Calculated properties

- hydroxylated monoclinic HfO2(-111), with 2.3 terminal OH and 2.3 bridging OH per nm², C atom (in C10H24N3W; bonded to 3 H and C; 4.8 Å above the adsorbate-free surface's top heavy atom; one of 3 alike) of the adsorbed product of the step O-H* + W(NtBu)2(NMe2)2 → O-W(NtBu)2(NMe2)* + HNMe2, coverage 0.76 per nm²: HSE06 ΔSCF on r2SCAN+rVV10 geometries (remark: not checked against measurements; the product may have lower forms) core-level C 1s binding-energy shift (relative to C bonded to 3 H and C in gaseous W(NtBu)2(NMe2)2) 0.17 eV
- clean Rh(111), C atom (in C2H5; bonded to 2 H and C, and to Rh of the surface; one of 2 alike) of the adsorbed product of the step ZnEt* → Zn* + Et* (earlier: ZnEt2 dissociates at its bond to Et), adsorption density 1.01 nm⁻²: r2SCAN ΔSCF on r2SCAN+rVV10 geometries (remark: not checked against measurements; the product may have lower forms) C 1s CLS (reference: C bonded to 3 H and C in gas-phase Et2Zn, work function φ of the adsorbate-free surface added) -2.24 eV, initial-state part of the C 1s shift (relative to C bonded to 3 H and C in gaseous ZnEt2, after adding the adsorbate-free surface's work function) 1.29 eV, final-state (screening) part of the C 1s shift (relative to C bonded to 3 H and C in gaseous ZnEt2, after adding the adsorbate-free surface's work function) -3.53 eV
- clean Ru(0001), C atom (in CH3; bonded to 3 H, and to 3 Ru of the surface) of reacted AlMe2(OiPr) (split into C4H10AlO (on Ru) and CH3 (on Ru)), adsorption density 0.99 nm⁻²: PBEsol ΔSCF on r2SCAN+rVV10 geometries (remark: not checked against measurements; other products may be lower) C 1s CLS (reference: C bonded to 3 H and Al in gas-phase Al(CH3)2(OiPr), work function φ of the adsorbate-free surface added) -0.23 eV
- Ir(111) surface with a 1/4 ML (2×2) oxygen overlayer in fcc hollow sites, C atom (bonded to 3 H and N; C-N 1.35 Å; one of 2 alike) of intact adsorbed ZrCp(NMe2)3, adsorption density 0.98 nm⁻²: RPBE ΔSCF on r2SCAN+rVV10 geometries (remark: not checked against measurements) C 1s binding energy plus the adsorbate-free surface's work function, minus the 1s binding energy of C bonded to 3 H and N in gas-phase ZrCp(NMe2)3 -0.56 eV
- amorphous Ta2O5 with 4.7 OH groups/nm², C atom (in C8H26HfN4; bonded to 3 H and N; C-N 1.46 Å) of reacted Hf(NMe2)4 (turned into C8H26HfN4 (with H2 from the slab, on O)), adsorption density 0.79 nm⁻²: PBEsol ΔSCF on r2SCAN+rVV10 geometries (remark: not checked against measurements; one small patch, and a learned potential made the glass; the surface is metastable, as it has a lower form; other products may be lower) core-level C 1s binding-energy shift relative to C bonded to 3 H and N in gaseous Hf(NMe2)4, a mean over 8 such atoms -1.16 eV
- β-Si3N4 (0001) surface without adsorbates, C atom (bonded to 3 H and C; 2.3 Å above the adsorbate-free surface's top heavy atom) of intact adsorbed SiH2(NHtBu)2, adsorption density 0.67 nm⁻²: r2SCAN ΔSCF on r2SCAN+rVV10 geometries (remark: not checked against measurements; the surface is metastable, as it has a lower form; partly dissociated, with a bond stretched by over 18%; at best metastable, as a reacted form is lower) core-level C 1s binding-energy shift (relative to C bonded to 3 H and C in gaseous SiH2(NHtBu)2) -0.52 eV, initial-state part of the C 1s shift (relative to C bonded to 3 H and C in gaseous SiH2(NHtBu)2) 0.53 eV, final-state (screening) part of the C 1s shift (relative to C bonded to 3 H and C in gaseous SiH2(NHtBu)2) -1.05 eV
- bare θ-TaN(0001), ending in Ta, C atom (in C5HF6O2; bonded to H and 2 C, and to 2 Ta of the surface) of reacted hexafluoroacetylacetone (enol) (split into C5HF6O2 (on Ta) and H (on Ta)), adsorption density 1.12 nm⁻²: RPBE ΔSCF on r2SCAN+rVV10 geometries (remark: not checked against measurements; the surface is metastable, as it has a lower form; other products may be lower) core-level C 1s binding-energy shift (relative to C bonded to H and 2 C in gaseous Hhfac, after adding the adsorbate-free surface's work function) -1.94 eV
- F/Si(100)-(2×1) (1 ML, one F per dimer atom), C atom (in C2H5O; bonded to 2 H, O and C) of reacted Si(OEt)4 (split into C6H15FO3Si (with F from the slab, with no bond to the surface) and C2H5O (on Si)), adsorption density 0.85 nm⁻²: PBEsol ΔSCF on r2SCAN+rVV10 geometries (remark: not checked against measurements; other products may be lower) C 1s binding energy shift relative to the C bonded to 2 H, O and C in Si(OEt)4 vapor -0.30 eV
- bare RuAl(110), C atom (bonded to 2 H and 2 C; one of 2 alike) of intact adsorbed BuSH, coverage 1.00 per nm²: RPBE ΔSCF on r2SCAN+rVV10 geometries (remark: not checked against measurements; at best metastable, as a reacted form is lower; the hole is probably overscreened in this small cell; a charge-transfer final state, so the main line may lie higher) core-level C 1s binding-energy shift (relative to C bonded to 2 H and 2 C in gaseous BuSH, the higher in binding energy of 2 such, after adding the adsorbate-free surface's work function) -0.58 eV
- SiO2 on 4H-SiC(11-20), C atom (bonded to 1 C at 1.57 Å and 3 Si at 1.91 to 1.96 Å; 1.7 Å from the defect's centre; 5.2 Å into the 4H-SiC from the interface) at a Si vacancy (charge +1; spin moment 1 μB; 5.3 Å into the 4H-SiC from the interface) in a stack: PBEsol ΔSCF on HSE06 geometries (remark: atoms' shifts narrowly missed their lab check; one small model of the interface; the mean of any spin-split line; atoms move off their sites) E_B(C 1s, with defect) − E_B(C 1s, same atom without defect) 1.04 eV
- bare (0001) surface of α-Al2O3, C atom (bonded to 3 H and C; C-C 1.52 Å; one of 8 alike) of intact adsorbed Ta(NtBu)(NEt2)3, adsorption density 0.73 nm⁻²: r2SCAN ΔSCF on r2SCAN+rVV10 geometries (remark: not checked against measurements; partly dissociated, with a bond stretched by over 18%) core-level C 1s binding-energy shift (relative to C bonded to 3 H and C in gaseous Ta(NtBu)(NEt2)3, a mean over 8 such atoms) -0.17 eV, initial-state part of the C 1s shift (relative to C bonded to 3 H and C in gaseous Ta(NtBu)(NEt2)3, a mean over 8 such atoms) 0.56 eV, final-state (screening) part of the C 1s shift (relative to C bonded to 3 H and C in gaseous Ta(NtBu)(NEt2)3, a mean over 8 such atoms) -0.73 eV
- clean anatase TiO2(101), C atom (bonded to 3 H and N; one of 2 alike) of intact adsorbed SiMe3(NMe2), adsorption density 0.86 nm⁻²: PBEsol ΔSCF on r2SCAN+rVV10 geometries (remark: not checked against measurements) shift in carbon 1s binding energy from its value for C bonded to 3 H and one N in N,N-dimethyltrimethylsilylamine vapour -0.64 eV
- clean Ta(110), C atom (bonded to 3 H and C) of intact adsorbed EtOH, adsorption density 0.81 nm⁻²: RPBE ΔSCF on r2SCAN+rVV10 geometries (remark: not checked against measurements; at best metastable, as a reacted form is lower) core-level C 1s binding-energy shift (relative to C bonded to 3 H and C in gaseous EtOH, after adding the adsorbate-free surface's work function) -0.49 eV
- α-cristobalite SiO2(101) with 4.9 Q³ silanols/nm², C atom (in a molecule with no bond to the surface; bonded to N and 3 C; one of 2 alike) of intact adsorbed Mo(NtBu)2(NMe2)2, adsorption density 0.61 nm⁻²: r2SCAN ΔSCF on r2SCAN+rVV10 geometries (remark: not checked against measurements) core-level C 1s binding-energy shift (relative to C bonded to N and 3 C in gaseous Mo(NtBu)2(NMe2)2) 0.54 eV, initial-state part of the C 1s shift (relative to C bonded to N and 3 C in gaseous Mo(NtBu)2(NMe2)2) 1.06 eV, final-state (screening) part of the C 1s shift (relative to C bonded to N and 3 C in gaseous Mo(NtBu)2(NMe2)2) -0.52 eV
- bare GaN(10-10), C atom (in CH3; bonded to 3 H, and to Ga of the surface) of reacted SiHMe3 (split into C2H7Si (on N) and CH3 (on Ga)), coverage 1.01 per nm²: r2SCAN ΔSCF on r2SCAN+rVV10 geometries (remark: not checked against measurements; other products may be lower) core-level C 1s binding-energy shift (relative to C bonded to 3 H and Si in gaseous SiHMe3) -1.39 eV, initial-state part of the C 1s shift (relative to C bonded to 3 H and Si in gaseous SiHMe3) 0.39 eV, final-state (screening) part of the C 1s shift (relative to C bonded to 3 H and Si in gaseous SiHMe3) -1.78 eV
- clean m-ZrO2(-111), C atom (bonded to 3 H and N; one of 6 alike) of intact adsorbed ZrCp(NMe2)3, adsorption density 0.75 nm⁻²: r2SCAN ΔSCF on r2SCAN+rVV10 geometries (remark: not checked against measurements) C 1s core-level shift relative to C bonded to 3 H and N in gas-phase ZrCp(NMe2)3 -0.22 eV, initial-state part of the C 1s shift (relative to C bonded to 3 H and N in gaseous ZrCp(NMe2)3) 0.97 eV, final-state contribution to the C 1s core-level binding-energy shift relative to C bonded to 3 H and N in gas-phase ZrCp(NMe2)3 -1.19 eV
- SH/H-terminated Ge(100)-(2×1) (one of each per dimer, all SH on the same side of the dimer row), C atom (in C2H6In; bonded to 3 H and In; one of 2 alike) of the adsorbed product of the step S-H* + InMe3 → S-InMe2* + CH4, adsorption density 0.78 nm⁻²: r2SCAN ΔSCF on r2SCAN+rVV10 geometries (remark: not checked against measurements; the product may have lower forms) C 1s core-level shift relative to C bonded to 3 H and In in gas-phase InMe3 -0.80 eV, ΔBE_initial(C 1s) vs. C bonded to 3 H and In in gas-phase InMe3 0.56 eV, final-state effect in the C 1s core-level binding energy shift with respect to C coordinated to 3 H and In in gas-phase TMIn -1.36 eV
- (0001) face of hexagonal-phase La2O3 after hydroxylation, with OH at an areal density of 10.0 nm⁻², C atom (bonded to 3 F and C; one of 2 alike) of intact adsorbed hexafluoroacetylacetone (enol), adsorption density 0.83 nm⁻²: PBEsol ΔSCF on r2SCAN+rVV10 geometries (remark: not checked against measurements; one of several forms of this termination; the surface is metastable, as it has a lower form; a bond of the surface opens; a little less sure, as it converged slowly) core-level C 1s binding-energy shift relative to C bonded to 3 F and C in gaseous Hhfac, a mean over 2 such atoms -3.20 eV
- Cu2O(111) (clean surface), C atom (in C5HF6O2; bonded to 3 F and C; one of 2 alike) of reacted hexafluoroacetylacetone (enol) (split into C5HF6O2 (on Cu) and H (on O)), adsorption density 0.81 nm⁻²: PBEsol ΔSCF on r2SCAN+rVV10 geometries (remark: not checked against measurements; another termination may be more stable; the surface is metastable, as it has a lower form; includes a rearrangement of the slab; other products may be lower; less sure, as electrons probably drifted into a level that the hole pulls down) core-level C 1s binding-energy shift relative to C bonded to 3 F and C in gaseous Hhfac, a mean over 2 such atoms -1.62 eV
- hydroxyl-terminated wurtzite ZnO(0001) with bridging OH at a surface density of 5.6 nm⁻², C atom (bonded to 3 H and N; one of 2 alike) of intact adsorbed SiMe3(NMe2), adsorption density 0.92 nm⁻²: r2SCAN ΔSCF on r2SCAN+rVV10 geometries (remark: not checked against measurements; the slab has an unscreened polarization field; a bond of the surface opens) shift in carbon 1s binding energy from its value for C bonded to 3 H and one N in N,N-dimethyltrimethylsilylamine vapour -1.84 eV, C 1s core-electron binding-energy shift excluding final-state relaxation, relative to C coordinated by 3 H and N in gas-phase SiMe₃(NMe₂) -0.43 eV, C 1s final-state shift relative to C bonded to 3 H and N in gas-phase DMATMS -1.41 eV
- Si0.5Ge0.5(100)-p(2×2) (clean, asymmetric-dimer model), C atom (in CH3; bonded to 3 H, and to Si of the surface) of reacted AlMe2Cl (split into CH3AlCl (on Ge and Si) and CH3 (on Si)), adsorption density 0.82 nm⁻²: r2SCAN ΔSCF on r2SCAN+rVV10 geometries (remark: not checked against measurements; one random arrangement of the alloy; other products may be lower) C 1s photoelectron binding-energy shift ΔE_b, taking C bonded to 3 H and Al in gaseous AlCl(CH3)2 as zero -1.06 eV, C 1s initial-state shift with respect to C bound to 3 H and Al in the gas-phase AlMe2Cl molecule 0.95 eV, final-state part of the C 1s binding-energy shift vs. C bonded to 3 H and Al in gas-phase AlMe2Cl -2.01 eV
- clean Cu(111), C atom (in C4FeO4; bonded to O and Fe; one of 2 alike) of reacted Fe(CO)5 (split into C4FeO4 (on Cu) and CO (on Cu)), adsorption density 1.14 nm⁻²: RPBE ΔSCF on r2SCAN+rVV10 geometries (remark: not checked against measurements; other products may be lower) core-level C 1s binding-energy shift (relative to C bonded to O and Fe in gaseous Fe(CO)5, a mean over 5 such atoms, after adding the adsorbate-free surface's work function) -3.13 eV
- gaseous methyl isocyanide (CNMe), C atom (bonded to 3 H and N), free gas-phase molecule: CCSD(T) with a fixed core hole on r2SCAN+rVV10 geometries C 1s binding energy shift relative to C bonded to 4 H in gas-phase CH4 2.56 eV
- (3OH + H2O)/AlN(0001) with one adsorbate on each top-layer Al, C atom (in C2H8N, which has no bond to the surface; bonded to 3 H and N; one of 2 alike) of reacted HNMe2 (turned into C2H8N (with H from the slab, with no bond to the surface)), adsorption density 1.00 nm⁻²: PBEsol ΔSCF on r2SCAN+rVV10 geometries (remark: not checked against measurements; the slab has an unscreened polarization field; the surface is metastable, as it has a lower form; other products may be lower) C 1s XPS chemical shift relative to C bonded to 3 H and N in gaseous dimethylamine (HNMe2) 0.19 eV